Computed values

| crystal | space group | functional | result |
|---|---|---|---|
| ScZrRu2 | Fm-3m | DFT (r2SCAN) | absorptive part of the interband relative permittivity at 0.5 eV 34; absorptive part of the interband relative permittivity at 0.75 eV 25; absorptive part of the interband relative permittivity at 1 eV 8.4; absorptive part of the interband relative permittivity at 1.25 eV 8.1; absorptive part of the interband relative permittivity at 1.5 eV 21; absorptive part of the interband relative permittivity at 2 eV 19 |
| trigonal K3Li2AlF9 | P-3m1 | DFT (r2SCAN) | absorptive part of the interband relative permittivity at 0.5 eV 7.6; absorptive part of the interband relative permittivity at 0.75 eV 2.7; absorptive part of the interband relative permittivity at 1 eV 0.78; absorptive part of the interband relative permittivity at 1.25 eV 0.35; absorptive part of the interband relative permittivity at 1.5 eV 0.18; absorptive part of the interband relative permittivity at 2 eV 0.03 |
| monoclinic La2Au2Zn3 | C2/m | DFT (r2SCAN) | absorptive part of the interband relative permittivity at 3 eV 8.9; absorptive part of the interband relative permittivity at 5 eV 6.9 |
| orthorhombic K2BaInAs2 | Pmc21 | r2SCAN+rVV10 | absorptive part of the interband relative permittivity at 3 eV 9.2; absorptive part of the interband relative permittivity at 5 eV 5.9 |
| hexagonal Hf4InSnC2 | P-6m2 | DFT (r2SCAN) | absorptive part of the interband relative permittivity at 3 eV 13; absorptive part of the interband relative permittivity at 5 eV 9.5 |
| tetragonal Sr2CaLaPt | P4/mmm | DFT (r2SCAN) | absorptive part of the interband relative permittivity at 0.5 eV 54; absorptive part of the interband relative permittivity at 0.75 eV 35; absorptive part of the interband relative permittivity at 1 eV 24; absorptive part of the interband relative permittivity at 1.25 eV 21; absorptive part of the interband relative permittivity at 1.5 eV 17; absorptive part of the interband relative permittivity at 2 eV 7.6 |
| hexagonal ScZrN | P-6m2 | DFT (r2SCAN) | absorptive part of the interband relative permittivity at 3 eV 11; absorptive part of the interband relative permittivity at 5 eV 5.2 |
| orthorhombic ordered In0.25Ga0.75 | Cmcm | DFT (r2SCAN) | absorptive part of the interband relative permittivity at 0.5 eV 190; absorptive part of the interband relative permittivity at 0.75 eV 156; absorptive part of the interband relative permittivity at 1 eV 116; absorptive part of the interband relative permittivity at 1.25 eV 87; absorptive part of the interband relative permittivity at 1.5 eV 65; absorptive part of the interband relative permittivity at 2 eV 29 |
| orthorhombic YPd2Au3 | Imm2 | DFT (r2SCAN) | absorptive part of the interband relative permittivity at 0.5 eV 20; absorptive part of the interband relative permittivity at 0.75 eV 28; absorptive part of the interband relative permittivity at 1 eV 42; absorptive part of the interband relative permittivity at 1.25 eV 48; absorptive part of the interband relative permittivity at 1.5 eV 34; absorptive part of the interband relative permittivity at 2 eV 23 |
| tetragonal Ca2TaPt3Ge4 | P-4m2 | DFT (r2SCAN) | absorptive part of the interband relative permittivity at 0.5 eV 59; absorptive part of the interband relative permittivity at 0.75 eV 36; absorptive part of the interband relative permittivity at 1 eV 26; absorptive part of the interband relative permittivity at 1.25 eV 22; absorptive part of the interband relative permittivity at 1.5 eV 19; absorptive part of the interband relative permittivity at 2 eV 19 |
| orthorhombic LaPd5Si2 | Immm | DFT (r2SCAN) | absorptive part of the interband relative permittivity at 0.5 eV 70; absorptive part of the interband relative permittivity at 0.75 eV 47; absorptive part of the interband relative permittivity at 1 eV 40; absorptive part of the interband relative permittivity at 1.25 eV 33; absorptive part of the interband relative permittivity at 1.5 eV 23; absorptive part of the interband relative permittivity at 2 eV 18 |
| cubic SrCaPdAg | F-43m | DFT (r2SCAN) | absorptive part of the interband relative permittivity at 3 eV 6.1; absorptive part of the interband relative permittivity at 5 eV 2.9 |